Q: What does r2SCAN+rVV10 give for an N atom (in C6H18N3Ta; bonded to 2 C and Ta; one of 3 alike) of the adsorbed product of the step O-Ta(NMe2)4* + H → O-Ta(NMe2)3* + HNMe2 (earlier: Ta(NMe2)5 binds at O-H and loses NMe2 as HNMe2) on hydroxylated α-cristobalite SiO2(101) (single silanols, 4.9 OH/nm²) (coverage 0.61 per nm²) (remark: the product may have lower forms)?
A: The N–C bond length is 1.45 angstrom, the N–Ta bond length is 1.97 angstrom and the vertical position with respect to the top non-H surface atom prior to adsorption is 3.2 angstrom.

Task: estimate the DFT-r2SCAN result for ruthenium on the titanium sublattice at the γus configuration for (10-10) slip by 1/3[-12-10] in Ti (P63/mmc) (remark: this method probably overstates the magnetism).
Answer: nearest-neighbor distance of Ru on the site nearest the fault plane 2.409 angstrom and shortest bond length of Ru in the bulk-like region away from the fault 2.513 angstrom

Task: estimate the HISS + one-dimensional multiphonon theory with HSE06 coupling result for a cobalt-for-titanium substitution in tetragonal SrTiO3 (I4/mcm) (net spin 2 μB at charge +1 and 1 μB at charge 0) (remark: the same atoms are lower as another defect; the spin is unsure; depends on the cell's size; may include a distortion of the host itself; such values missed their lab check badly, and real capture can be far faster).
Answer: hole-capture cross section of the 0 charge state at 300 K, direct multiphonon process 3.7e-16 cm²

Task: estimate the DFT-r2SCAN result for bulk ZnO (P63mc) in which vanadium occupies 6.25% of the zinc positions (impurity density 2.6×10²¹ cm⁻³) (periodic array of neutral dopants, at the undoped r2SCAN lattice, no spin-orbit coupling) (remark: not checked against measurements).
Answer: Fermi velocity relative to that of the undoped band, corrected for supercell zone folding 0.91, band-unfolding weight on the Fermi surface 84 %, contribution of vanadium orbitals to the band on the Fermi surface (FS) 12 % and host band weight on the substitution site before doping (at the Fermi surface) 2.6 %

Task: estimate the r2SCAN+rVV10//rev-vdW-DF2 result for the reaction Zr(N(CH3)2)3Cp(g) + 2/3 Si3H8(g) → ZrSi2(s) + 3 CH3NCH2(g) + 5/2 C2H4(g) + 5/3 H2(g) (remark: this method missed its lab check, putting depositions too far uphill).
Answer: E_elec(products) − E_elec(reactants) 4.04 eV, reaction free energy at 200 °C with each gas at 1 bar 0.08 eV, reaction free energy at 300 °C with each gas at 1 bar -0.69 eV and reaction free energy at 400 °C with each gas at 1 bar -1.45 eV

Q: What does B2GP-PLYP-D3(BJ)//ωB97X-D3(BJ) give for the gas-phase dissociative ionization e⁻ + ScPhCl2 → ScCl2⁺ + Ph + 2 e⁻ (remark: not checked against measurements)?
A: The thermochemical threshold at 0 K is 10.71 eV.

Task: estimate the G0W0@ωB97X-D3(BJ)//ωB97X-D3(BJ) result for gaseous AsOBr3 (name: tribromooxoarsenic) (remark: not checked against measurements).
Answer: electron binding energy of occupied level 9, numbered downward from the highest with degenerate levels taken together 25.1 eV, electron binding energy of occupied level 10, numbered downward from the highest with degenerate levels taken together 26.1 eV and electron binding energy of occupied level 11, numbered downward from the highest with degenerate levels taken together 29.9 eV

Task: estimate the r2SCAN+rVV10 + harmonic transition-state theory result for an O dangling bond (backed by two Hf) near the interface of amorphous HfO2 on monolayer MoS2 (1.2 Å into the amorphous HfO2 from interface 1, total charge 0, reaction: O-H → bare O + H on a nearby anion) (remark: one path at one site in one model; only H's modes are counted; no tunnelling; not checked against measurements).
Answer: hydrogen/deuterium rate ratio of the forward reaction at 125 °C 3.3 and hydrogen/deuterium rate ratio of the forward reaction at 400 °C 2.3

Q: What does DFT-HSE06 give for interstitial H near the interface of SiO2 on GaN(1-100) (0.1 Å into the amorphous SiO2 from interface 1, bonded to 1 N at charge +1, bonded to 1 N at charge -1) (remark: one site in one model; the H stays a proton, with its electrons on the stack's own atoms; its depth differs with its charge; this method missed its lab check)?
A: The effective correlation energy U_eff at charge state 0 is 0.05 eV.

Task: estimate the rev-vdW-DF2 result for solid Fe(C5F5)(C5H5) (C5F5 has SMILES Fc1c(F)c(F)[c-](F)c1F) (molecular crystal, space group P21/m, 2 formula units per primitive cell) (remark: this method missed its lab check on differences between like compounds; melting and decomposition are ignored; this method overstates metal-organics' vapor pressures, on average over tenfold; this functional's sublimation energies depend on the pseudopotentials).
Answer: log10 of the vapor pressure in Pa at 0 °C 0.0, log10 of the vapor pressure in Pa at 25 °C 1.2, log10 of the vapor pressure in Pa at 50 °C 2.2, log10 of the vapor pressure in Pa at 100 °C 3.8 and temperature at which the vapour pressure of the solid reaches 1 Torr 320 K

Task: estimate the ωB97X-D3(BJ) result for the reactant complex of the gas-phase protolysis Mo(OH)2F4 + H2O → Mo(OH)3F3 + HF (singlet).
Answer: separation of the hydrogen and fluorine atoms between which the reaction forms a bond 2.01 angstrom and H-F Mayer bond order (bond formed by the reaction) 0.03

Task: estimate the PBEsol on HSE06 geometries result for a tin-for-zinc substitution paired with a silver-for-zinc substitution in B4 ZnO (charge +2, spin 1/2, about C1 symmetry, nucleus: Zn with 4 O at 1.96 to 1.98 Å, 3.44 Å from the atom with the most spin) (remark: the isotropic part lacks core polarization).
Answer: isotropic hyperfine coupling constant of ⁶⁷Zn -4.99 MHz and ⁶⁷Zn anisotropic hyperfine constant b (A∥ = a + 2b) -1.27 MHz